Simulation summary

Calculations on SrCaGaTaO₆ [No. 82] ((001) in-plane biaxial strain of +1.2%) with r2SCAN (remark: doubtful) yield a hole mass (harmonic mean over directions) of 1.852 m_e. With PBEsol, we obtain for InGa₃Al₂N₆ [No. 8] ((001) in-plane biaxial strain of +2%) an energy relative to the unstrained cell of 10.84 meV/atom and a mean in-plane stress, positive in tension of 7.329 GPa. Calculations on NbSnS₂Se₂ [No. 156] with rev-vdW-DF2 yield a volume of 22 Å³ per atom. Calculations on ordered W₀.₃₇₅Mo₀.₆₂₅N [No. 8] ((001) in-plane biaxial strain of -2%) with PET-MAD-S 1.6 (machine-learned potential) yield a volume of 10 Å³ per atom.